First-principles data

Ag₂Br₂Cl₂Mg (Cmmm, No. 65) was studied in LDA (remark: doubtful), where its harmonic mean of the directional hole effective masses equals 0.494 m0.
HfLu₂O₆Sr (R3̄, No. 148) was studied in PBEsol, where its harmonic mean of the directional hole effective masses equals 3.150 m0.
tetragonal potassium metaniobate ((110) biaxial strain, ε = -2%) was studied in r²SCAN (remark: doubtful), where its harmonic mean of the directional hole effective masses equals 1.458 m0.
Within HLE17, Pb₂SSnSrTe₃ (Pm, No. 6) (+2% strain applied along the [100] axis) (remark: doubtful) is found to have a harmonic mean of the directional hole effective masses of 0.226 m0.